RbLiH2Br2Cl2 in C2, -1.2% uniaxial strain along [010]
functional: DFT (r2SCAN)
effective mass of electrons: 0.44 m0